Simulation summary

Calculations on AgPdTa (space group I4mm) with MACE-MPA-0 (machine-learned potential) yield a mean atomic volume of 17 Å3/atom.